DFT results

When LuSeO3Cl [Pnma, #62] is calculated with DD-RSH-CAM with spin-orbit coupling, the calculated band gap is 7.81 eV.
When Cd(SH)I [P63mc] is calculated with at 0 K, r2SCAN+rVV10, the largest clamped Pockels coefficient r is 4.74 pm/V, the largest clamped n³r is 39.5 pm/V and the clamped n³r over the permittivity along the field in the best direction is 6.87 pm/V.
When Ag3K2RbAs2 [R-3m, #166] is calculated with r2SCAN+rVV10, the calculated band gap is 1.27 eV.
When Sc3SeS2 [Immm] (compare: mixture) is calculated with LDA against the same mixture relaxed again, the energy in LDA above the mixture of its competing phases is 61 meV per atom.
We ran HSE06 with spin-orbit coupling where it matters, averaged at 300 K, over all directions on CdInSbTe [R3m] and found that its mean hole mass in HSE06 is 0.23 mₑ.
When monoclinic wolframite scandium niobate is calculated with r2SCAN, the lattice thermal conductivity along a at 300 K by the Boltzmann equation in r2SCAN is 8.79 W/(m K), the lattice thermal conductivity along b at 300 K by the Boltzmann equation in r2SCAN is 5.69 W/(m K), the lattice thermal conductivity along c at 300 K by the Boltzmann equation in r2SCAN is 10.44 W/(m K), the free path beyond which half of the heat is carried at 300 K by the Boltzmann equation in r2SCAN is 22.7 nm, the mean lattice thermal conductivity with one isotope of each element at 300 K by the Boltzmann equation in r2SCAN is 8.31 W/(m K) and the share of the heat-carrying phonons' scattering that is by four-phonon collisions at 300 K by the Boltzmann equation in r2SCAN is 4.0 %.
When the (100) facet of Ni5YB2 [Immm, #71] (spin-paired calculation) is calculated with r2SCAN, the work function is 4.12 eV.
When Cu2Cd3As4O16 [P1, #1] is calculated with r2SCAN's bands fitted to HSE06's (with spin-orbit coupling), the band gap of the bands used, in HSE06 with spin-orbit coupling is 2.09 eV.
When In3Te2 [R-3m] is calculated with r2SCAN, the shear modulus is 19 GPa and the Young's modulus is 47 GPa.
When the (10-1) surface of Ca2MgWO6 [P21/c] is calculated with r2SCAN+rVV10, the surface energy is 1.49 J/m².
We ran Boltzmann equation in r2SCAN+rVV10 on Ba4Bi2O [I4mm] and found that its share of the lattice thermal conductivity that is tunnelling between modes in r2SCAN with dispersion forces at 300 K is 7.30 %, its ratio of the best direction's lattice thermal conductivity to the worst's at 300 K by the Boltzmann equation in r2SCAN is 2.04, its lattice thermal conductivity in its worst direction at 300 K by the Boltzmann equation in r2SCAN is 0.79 W/(m K), its mean width of the phonons, as a share of their frequency, in r2SCAN with dispersion forces at 300 K is 3.4 % and its mean lattice thermal conductivity at 300 K by the Boltzmann equation in r2SCAN is 1.33 W/(m K).
We ran Boltzmann equation in r2SCAN+rVV10 on Mg2ZnS3 [Cc] and found that its ratio of the best direction's lattice thermal conductivity to the worst's at 300 K by the Boltzmann equation in r2SCAN is 1.20, its lattice thermal conductivity in its worst direction at 300 K by the Boltzmann equation in r2SCAN is 11.56 W/(m K), its mean width of the phonons, as a share of their frequency, at 300 K by the Boltzmann equation in r2SCAN is 0.90 % and its mean lattice thermal conductivity at 300 K by the Boltzmann equation in r2SCAN is 12.75 W/(m K).
We ran r2SCAN on the (0001) facet of CoW4Hf9 [P63/mmc, #194] (spin-paired calculation) and found that its work function is 3.16 eV.
We ran PBEsol on Ga3NiHf2 [R-3m, #166] and found that its phonon-limited resistivity at 300 K along the best direction is 27.05 μΩ cm, its ratio of the highest to the lowest resistivity by direction is 1.49, its phonon-limited resistivity at 77 K by Ziman's formula is 6.27 μΩ cm, its rise of the phonon-limited resistivity with temperature at 300 K is 0.353 % per K, its Drude lifetime of the electrons at 300 K is 10.9 fs and its plasma energy in PBEsol is 3.60 eV.
When IrFe3Sc2 [P63/mmc, #194] is calculated with r2SCAN, the magnetic moment is 1.06 μB per atom.
When barium bismuthate [Pm-3m, #221] is calculated with r2SCAN, from the Fermi surface, the mean plasma frequency is 4.06 eV.
When RuNiEr [Imma, #74] is calculated with r2SCAN, the density is 11.34 g/cm³, the energy above competing phases is 3 meV/atom and the states at Fermi level is 0.85 per eV per atom.
We ran r2SCAN on the (10-10) facet of hcp silver and found that its work function is 4.38 eV. Measurements on Ag (phase not stated) find a work function of 4.26 eV (relatively uncertain, photoemission).
We ran r2SCAN on Rb2Cd3O4 [Cm] and found that its calculated band gap is 0.76 eV.
We ran r2SCAN on Mg4Se3S [R3m] and found that its density is 3.00 g/cm³, its energy above competing phases is 19 meV/atom and its cohesive energy is 3.68 eV/atom.
When the (21-32) surface of AcIr3Zn2 [P6/mmm] is calculated with r2SCAN, the surface energy is 1.65 J/m².
When Mn6TmGe6 [P6/mmm, #191] is calculated with r2SCAN, the formation energy is -0.30 eV per atom.
We ran PBEsol on NbBi6O12 [R-3, #148] and found that its bulk modulus is 101 GPa.
We ran phonons alone in r2SCAN, at 300 K on AlAg8 [P-31m, #162] (spin-orbit: if heavy) and found that its phonon-limited resistivity at 300 K in r2SCAN, with any correction for spin-orbit coupling is 4.41 μΩ cm and its mean free path of electrons at 300 K is 24.1 nm.
We ran r2SCAN on Cr5Sr5O14 [R-3m, #166] and found that its largest atomic moment is 2.25 μB, its magnetisation is 0.00 T, its size of the spin polarisation at Fermi level is 92 % and its lead of parallel spins over the best other order is -81 meV per magnetic atom.
When GaCd2CuS4 [I-42m, #121] is calculated with r2SCAN, the lattice thermal conductivity along a at 300 K by the Boltzmann equation in r2SCAN is 5.59 W/(m K), the lattice thermal conductivity along b at 300 K by the Boltzmann equation in r2SCAN is 5.59 W/(m K), the lattice thermal conductivity along c at 300 K by the Boltzmann equation in r2SCAN is 4.78 W/(m K), the free path beyond which half of the heat is carried at 300 K by the Boltzmann equation in r2SCAN is 105.4 nm, the mean lattice thermal conductivity with one isotope of each element at 300 K by the Boltzmann equation in r2SCAN is 5.40 W/(m K) and the share of the heat-carrying phonons' scattering that is by four-phonon collisions at 300 K by the Boltzmann equation in r2SCAN is 18.5 %.
We ran r2SCAN+D4 on ScAsS3 [P21/m, #11] and found that its lattice thermal conductivity in r2SCAN with dispersion forces at 300 K in the best direction is 9.8 W/(m K).
When HfSnO4 [Cmmm] (temperature: 300) is calculated with PBEsol, the lattice thermal conductivity in its best direction at 300 K by the Boltzmann equation in PBEsol is 40.95 W/(m K), the mean lattice thermal conductivity with one isotope of each element at 300 K by the Boltzmann equation in PBEsol is 29.46 W/(m K), the share of the heat-carrying phonons' scattering that is by four-phonon collisions at 300 K by the Boltzmann equation in PBEsol is 4.1 %, the free path beyond which half of the heat is carried at 300 K by the Boltzmann equation in PBEsol is 66.8 nm, the lattice thermal conductivity along a at 300 K by the Boltzmann equation in PBEsol is 23.45 W/(m K) and the lattice thermal conductivity along b at 300 K by the Boltzmann equation in PBEsol is 22.49 W/(m K).
We ran r2SCAN+rVV10 on Hf4N [Cmce] and found that its calculated band gap is 0.00 eV.
We ran G0W0 from r2SCAN, with spin-orbit coupling where it matters, at 300 K on Al2ZnGeN4 [I-42m, #121] and found that its density-of-states mass of the holes by G0W0 is 3.92 mₑ.
We ran isotropic Eliashberg theory in r2SCAN on Zr4MgN5 [I4/m, #87] and found that its superconducting temperature by isotropic Eliashberg theory in r2SCAN, with any correction for spin-orbit coupling is 2.4 K.
When BiSnIn [I41md, #109] is calculated with PBEsol, the bulk modulus is 36 GPa.